Simulation summary

DFT (r2SCAN) predicts that an O vacancy with added H and F near the interface of amorphous Al2O3 on amorphous InGaZnO4 (6.4 Å into the amorphous InGaZnO4 from interface 1) (remark: one site in one model; the defect moves or rebonds away from this site; a lower structure may be missing; not checked against measurements) has a passivation reaction energy (negative if exothermic) exchanging atoms with H2 molecules and F2 molecules (Fermi level at mid-gap of amorphous InGaZnO4) of -3.83 eV and a passivation reaction energy (negative if exothermic) from HF (Fermi level at mid-gap of amorphous InGaZnO4) of -1.01 eV.
DFT (r2SCAN) predicts that an O vacancy with added H and F near the a-SiO2/a-InGaZnO4 interface (model 2) (in the amorphous InGaZnO4, 0.5 Å away from interface 2) (remark: one site in one model; the defect moves or rebonds away from this site; a lower structure may be missing; not checked against measurements) has a passivation reaction energy (negative if exothermic) exchanging atoms with H2 molecules and F2 molecules (Fermi level at mid-gap of amorphous InGaZnO4) of -4.50 eV and a passivation reaction energy (negative if exothermic) from HF (Fermi level at mid-gap of amorphous InGaZnO4) of -1.68 eV.